Calculated properties

| formula | system | functional | remark | result |
|---|---|---|---|---|
| a-MoO3 surface (4.1 OH nm⁻²) representing the native oxide of molybdenum | reaction O-H* + Ru(tmm)(CO)3 → O-Ru(CO)3(tmm·H)* (Ru(tmm)(CO)3 = tricarbonyl(trimethylenemethane)ruthenium) at a full inhibitor layer of butylphosphonic acid (bound by BuPO3H2 + OH* → PC4H10O3* + H2O; 3.4 per nm²), less one molecule per cell,, cell footprint 1.46 nm², gas pressure set to 10 Pa | transition-state theory on rev-vdW-DF2//r2SCAN+rVV10 | not checked against measurements; a structure isn't fully relaxed; from a constrained structure, not a true saddle; one patch of a glass that a learned potential made; the product can fall back, so it assumes a further step that takes 1 s; the reference layer relaxed to a lower form; with estimated vibrations | log10 of the net turnover frequency in s⁻¹ at 150 °C, neglecting competing reactions -28.1; log10 of the net turnover frequency in s⁻¹ at 250 °C, neglecting competing reactions -25.3; log10 of the net turnover frequency in s⁻¹ at 350 °C, neglecting competing reactions -23.3 |
| bare Cu(111) | reaction C4H3S* + H2O → thiophene + OH* at a full inhibitor layer of thiophene (bound by thiophene → C4H3S* + ½ H2; 4.7 per nm²), 1.48 nm² cell | rev-vdW-DF2//r2SCAN+rVV10 | r2SCAN+rVV10 missed its lab check on layers' densities and losses; the reference surface relaxed to a lower form; the surface rearranged as it relaxed | reaction energy to the adsorbed products, relative to the separated reactants -0.63 eV; ΔE_rxn (separated reactants → separated products) -0.09 eV; by-product desorption energy 0.54 eV |
| clean W(110) | inhibitor layer of butanethiol (bound by BuSH → C4H9S* + ½ H2), surface cell area 1.48 nm² | RPBE//r2SCAN+rVV10 | r2SCAN+rVV10 missed its lab check on layers' densities and losses | differential reaction energy per molecule between coverages of 0 and 0.7 nm⁻² -1.59 eV |
| methylated amorphous SiO2 (a model of SiOCH), with 2.8 Si-CH3 and 1.4 OH per nm² | triisobutylaluminium adsorbed on a full inhibitor layer of (dimethylamino)trimethylsilane (bound by SiMe3(NMe2) + H* → SiC3H9* + C2H7N; 0.7 per nm²), 1.45 nm² cell | r2SCAN+rVV10 | one patch of a glass that a learned potential made; the slab may have a lower form | smallest adsorbate–substrate H–H separation 2.16 Å; Al height of the precursor above the pristine layer's top heavy atom -0.7 Å; net Bader charge of the adsorbed molecule 0.02 e |
| bare cubic TaN(100), distorted | reaction Ru(C6H6)(chd) → C12H13Ru* + H* (by C-H scission, on the surface's metal atoms; Ru(C6H6)(chd) = (benzene)(1,3-cyclohexadiene)ruthenium), 1.54 nm² cell, gas at 10 Pa | transition-state theory on optB88-vdW//r2SCAN+rVV10 | r2SCAN+rVV10 missed its lab check on sticking probabilities; a higher saddle may lie on the way; a lower path may exist; a structure isn't fully relaxed; crowded by its periodic images; its electronic state is in doubt; the adsorbed molecule has a nearly broken bond; the ideal slab's distortion is peculiar to this cell | Arrhenius activation energy of the surface reaction starting from the adsorbed state at 250 °C 1.42 eV; log10 of the rate constant from the adsorbed state in s⁻¹ at 250 °C 1.4 |
| hydroxylated (0001) surface of hexagonal La2O3 with 10.0 OH groups per nm² | reaction O-H* + Ru(EtCp)2 → O-Ru(EtCp)* + EtCpH (Ru(EtCp)2 = bis(ethylcyclopentadienyl)ruthenium) at a full inhibitor layer of aniline (bound by aniline + OH* → C6H6N* + H2O; 3.3 per nm²), cell footprint 1.20 nm², gas pressure set to 10 Pa | transition-state theory on HSE06-D3(BJ)//r2SCAN+rVV10 | not checked against measurements; from a constrained structure, not a true saddle; the final products' energy is unknown; the slab has a lower form; the surface has many forms, and lower ones may exist; with estimated vibrations | log10 of the net turnover frequency in s⁻¹ at 150 °C, neglecting competing reactions -61.8; log10 of the net turnover frequency in s⁻¹ at 250 °C, neglecting competing reactions -50.3; log10 of the net turnover frequency in s⁻¹ at 350 °C, neglecting competing reactions -42.5 |
| amorphous Si3N4 film surface with NH2 and NH site densities of 4.3 and 4.3 nm⁻², respectively | reaction APTES → SiC9H23NO3* (in which the surface's N-Si bond parts; APTES = (3-aminopropyl)triethoxysilane), cell footprint 1.16 nm², gas pressure set to 10 Pa | transition-state theory on ωB97M-V//r2SCAN+rVV10 | r2SCAN+rVV10 missed its lab check on sticking probabilities; crowded by its periodic images; its edge-sharing tetrahedra may be unusually reactive; one patch of a glass that a learned potential made; other bonds change too; the product can fall back, so it assumes a further step that takes 1 s; the slab has a lower form | log10 of the net turnover frequency in s⁻¹ at 450 °C, neglecting competing reactions -5.7 |
| clean (110) surface of RuO2 | HfCl4 adsorbed on a full inhibitor layer of aniline (bound by aniline → C6H6N* + H*; 1.7 per nm²), surface cell area 1.18 nm² | r2SCAN+rVV10 | r2SCAN+rVV10's magnetism here may be an artefact | minimum Cl(molecule)–H(inhibitor) distance 2.40 Å; shortest distance from the molecule's Cl to the surface's Ru 2.52 Å; shortest distance from the molecule's Hf to the surface's O 1.91 Å; Hf height of the precursor above the pristine layer's top heavy atom -1.0 Å; net Bader charge of the adsorbed molecule -0.13 e |
| bare C54-TiSi2(001) | reaction RuCpEt(CO)2 → C9H9O2Ru* + H* (by C-H scission; RuCpEt(CO)2 = dicarbonyl(cyclopentadienyl)(ethyl)ruthenium), 1.57 nm² cell | r2SCAN+rVV10 | the slab has a lower form | ZPE correction to E_TS (reference: separated reactants) -0.17 eV |
| aminated monoclinic HfO2(001) surface with 3.8 NH2 and 3.8 OH groups per nm² (all in bridging sites) | reaction N-H* + Ru(tmm)(CO)3 → N-Ru(CO)3(tmm·H)* (Ru(tmm)(CO)3 = tricarbonyl(trimethylenemethane)ruthenium), cell footprint 1.06 nm², gas pressure set to 10 Pa | transition-state theory on rev-vdW-DF2//r2SCAN+rVV10 | this method missed its lab check on sticking probabilities; a lower, reacted state exists; the slab has a lower form; with estimated vibrations | log10 of the rate constant from the adsorbed state in s⁻¹ at 250 °C -1.0 |
| Si(100)-(2×1) with H-Si-Si-H surface dimers (one H per dimer atom) | bis(acetylacetonato)dicarbonylruthenium adsorbed, surface cell area 2.36 nm² | r2SCAN+rVV10 | - | Δμ per cell on adsorption (positive for positive end outward) 0.45 e Å; zero-point energy correction to the adsorption energy 0.01 eV; entropy change on adsorption (harmonic approximation, 250 °C, 1 bar) -206 J/(mol K) |
| clean (100) surface of TiN | inhibitor layer of octylphosphonic acid (bound by OctPO3H2 → PC8H18O3* + ½ H2), surface cell area 1.78 nm² | r2SCAN+rVV10 | this method missed its lab check on layers' densities and losses; its electronic state is in doubt | differential reaction energy per molecule between coverages of 0 and 0.6 nm⁻² -3.73 eV |
| amorphous WO3 with 4.1 OH/nm² (model of the native oxide on W) | reaction O-H* + MoCl5 → O-MoCl4* + HCl at a full inhibitor layer of acetic acid (bound by AcOH + OH* → C2H3O2* + H2O; 3.4 per nm²), surface cell area 1.46 nm² | r2SCAN+rVV10 | not checked against measurements; a product has no bond to the surface, and might desorb; a surface atom is drawn up, over an unknown barrier; may be too low, as electrons probably enter the slab's coarsely sampled conduction band; one patch of a glass that a learned potential made | reaction energy to the adsorbed products, relative to the separated reactants -0.69 eV; ΔE_rxn (separated reactants → separated products) -0.32 eV |
| clean Pt(111) | reaction C6H9* + H2 → hexyne + H* at a full inhibitor layer of 3-hexyne (bound by hexyne → C6H9* + ½ H2; 3.0 per nm²), cell footprint 1.67 nm², gas pressure set to 10 Pa | transition-state theory on rev-vdW-DF2//r2SCAN+rVV10 | r2SCAN+rVV10 missed its lab check on layers' densities and losses | Arrhenius activation energy of the surface reaction starting from the adsorbed state at 250 °C 0.68 eV; log10 of the rate constant from the adsorbed state in s⁻¹ at 250 °C 3.9; base-10 logarithm of the reverse rate coefficient in s⁻¹ at 250 °C 1.1; Arrhenius-form activation energy for release of the gaseous product from the surface at 250 °C 1.95 eV; log10[k_des(product) (s⁻¹)] at 250 °C 1.6; log10 of the reactive uptake coefficient at 250 °C -8.5 |
| amorphous Ta2O5 with 4.7 OH per nm², carrying the product of O-H* + Ru(acac)3 → O-Ru(acac)2* + Hacac | reaction Ru(acac)2* + H2 → RuH(acac)* + Hacac, 1.27 nm² cell | rev-vdW-DF2//r2SCAN+rVV10 | not checked against measurements; one patch of a glass that a learned potential made; the slab has a lower form | by-product desorption energy 0.54 eV |
| hydroxylated monoclinic ZrO2(-111), with 4.5 bridging OH per nm² | reaction [C2H3O2]* + HfCl4 → Cl* + [C2H3O2]HfCl3* at a full inhibitor layer of acetic acid (bound by AcOH + OH* → C2H3O2* + H2O; 4.5 per nm²), less one molecule per cell,, 1.33 nm² cell | r2SCAN+rVV10 | an unconfirmed saddle | Hf–O distance of the forming or breaking bond in the activated complex 2.23 Å; Cl–Zr distance of the forming or breaking bond in the activated complex 3.65 Å; Hf–Cl distance of the forming or breaking bond in the activated complex 2.47 Å; O–Zr distance of the forming or breaking bond in the activated complex 2.94 Å |